{"compound": "Ca3C3Se", "space_group": "P-6m2", "system": "holes", "method": "HSE06 with spin–orbit coupling", "highest power factor over relaxation time (300 K) [×10¹⁰ W/(m K² s)]": 5.9, "highest power factor over relaxation time (600 K) [×10¹⁰ W/(m K² s)]": 16, "highest power factor over relaxation time (900 K) [×10¹⁰ W/(m K² s)]": 24}
{"compound": "rhombohedral Co₁₀Ge₃O₁₆", "space_group": "#166", "method": "r2SCAN+U", "vibrational free energy (50 K) [meV/atom]": 65, "vibrational free energy (100 K) [meV/atom]": 64, "vibrational free energy (200 K) [meV/atom]": 56, "vibrational free energy (298 K) [meV/atom]": 41, "vibrational free energy (600 K) [meV/atom]": -42, "vibrational free energy (1000 K) [meV/atom]": -208}
{"compound": "triclinic BaAg₂GeSeS₃", "space_group": "#1", "system": "electrons", "method": "r2SCAN with spin–orbit coupling", "remark": "The undoped crystal's own electrons and holes change the coefficient by 10 μV/K or more up to 10¹⁸ per cm³ at 900 K, and the second set's often at heavier doping and lower temperature too. Those values hang on the gap, and on giving electrons and holes the same relaxation time. r2SCAN usually makes a gap too narrow. HSE06 gives these bands a gap of 1.46 eV", "Seebeck coefficient at 300 K (doping 1e+18 per cm³) [μV/K]": -400, "Seebeck coefficient at 300 K (doping 1e+19 per cm³) [μV/K]": -219, "Seebeck coefficient at 300 K (doping 1e+20 per cm³) [μV/K]": -81, "Seebeck coefficient at 300 K (doping 1e+21 per cm³) [μV/K]": -30}
{"compound": "PbHfO3", "space_group": "Pbam", "system": "at 300 K", "method": "r2SCAN", "frequency below which heat is carried (50%) [cm-1]": 110, "frequency below which heat is carried (90%) [cm-1]": 318}